L12 TiAl3 in Pm-3m, (001) biaxial strain, ε = +1% by HSE03 -> theoretical band gap 0.00 eV [lab value: unstrained TiAl3 (phase not stated): band gap = 0 eV (metallic, no gap)]